orthorhombic SrCdSnSe₄ (Ama2); an optimally tuned hybrid (PBE-based); tuned fraction of short-range exact exchange 33.1 %; ⟨r²⟩ − ⟨r⟩² of the Wannier function used for tuning 2.47 Å²
orthorhombic SrY₂S₄ (Pnma); an optimally tuned hybrid (PBE-based); tuned fraction of short-range exact exchange 33.5 %; ⟨r²⟩ − ⟨r⟩² of the Wannier function used for tuning 2.34 Å²
Ag2MgSnTe4 (I-42m); an optimally tuned hybrid (PBE-based); tuned fraction of short-range exact exchange 32.7 %; ⟨r²⟩ − ⟨r⟩² of the Wannier function used for tuning 3.13 Å²
tetragonal Li₂ZnSiTe₄ (I4̄2m); an optimally tuned hybrid (PBE-based); tuned fraction of short-range exact exchange 36.8 %; ⟨r²⟩ − ⟨r⟩² of the Wannier function used for tuning 2.86 Å²